{"compound": "VFeB8", "space_group": "P2/m", "method": "DFT (PBE)", "calculated band gap Eg [eV]": 0.0}
{"compound": "CaNiGe", "space_group": "Pnma, no. 62", "system": "no spin", "method": "r2SCAN meta-GGA", "shear modulus [GPa]": 38, "Young's modulus of elasticity [GPa]": 98}
{"compound": "ordered K1.5Li0.5BeF4", "space_group": "P-3m1, no. 164", "method": "r2SCAN meta-GGA", "volume per atom [Å3/atom]": 13}
{"compound": "LiMo3N2S4", "space_group": "Cm", "method": "the learned potential PET-MAD, at its own relaxed structure and not DFT's", "volume after relaxation with a machine learning potential [Å3/atom]": 15.69, "MLIP formation energy (MLIP-relaxed structures) [eV atom⁻¹]": -0.851, "MLIP energy above competing phases (MLIP-relaxed structures) [meV per atom]": 43}
{"compound": "Ni7Cu", "space_group": "P-6m2, no. 187", "method": "DFT (PBE)", "volume per atom [Å3/atom]": 11}
{"compound": "CsPt2In", "space_group": "I-42d, no. 122", "method": "r2SCAN meta-GGA", "density [g/cc]": 8.90, "energy above the convex hull of competing phases [meV per atom]": 604, "cohesive energy per atom [eV atom⁻¹]": 3.43}
{"compound": "CoCrO2(OH)2", "space_group": "Pmc21, no. 26", "method": "r2SCAN+U+rVV10", "density [g/cc]": 4.41, "energy above the convex hull of competing phases [meV per atom]": 35}
{"compound": "K2AgBS3", "space_group": "C2/c", "method": "r2SCAN+rVV10", "density [g/cc]": 2.69, "energy above the convex hull of competing phases [meV per atom]": 57, "cohesive energy per atom [eV atom⁻¹]": 3.82}
{"compound": "CuSO4·H2O", "space_group": "P-1", "method": "DFT (PBE)", "density [g/cc]": 3.11, "energy above the convex hull of competing phases [meV per atom]": 6, "cohesive energy per atom [eV atom⁻¹]": 4.02}
{"compound": "Na7Fe3O4S4", "space_group": "P-4, no. 81", "method": "r2SCAN meta-GGA", "volume per atom [Å3/atom]": 17}
{"compound": "Y2P5", "space_group": "Cmcm, no. 63", "method": "a learned potential, on a structure that the potential relaxed and DFT didn't", "mean atomic volume of the structure optimised with a machine-learned potential and not with DFT [Å3/atom]": 18.63, "ΔEf with both energy and relaxation from an ML potential instead of DFT [eV atom⁻¹]": -0.614, "MLIP energy above competing phases (MLIP-relaxed structure, no DFT relaxation) [meV per atom]": 463}
{"compound": "Sr3Nb2O8", "space_group": "R-3m", "method": "r2SCAN meta-GGA", "ΔHf [eV atom⁻¹]": -3.1}